Computed values

According to a mean-field microkinetic model on RPBE//rev-vdW-DF2 (worse than guessing on published processes), thermal ALD of Ir on Ir(111) using Ir(acac)3 and HCOOH (doses: 10 Pa for 2 s then 100 Pa for 10 s, with 5 s purges, acac: acetylacetonate) (remark: this model missed its lab check; the model has no sink for the precursor's carbon, so any that stays limits growth; no growth of Ir; that may be false, as this functional puts deposition too far uphill) has a net Ir GPC at 100 °C of 0.00 atoms/nm², a net Ir GPC at 200 °C of 0.00 atoms/nm², a net Ir GPC at 300 °C of 0.00 atoms/nm² and a net Ir GPC at 400 °C of 0.00 atoms/nm².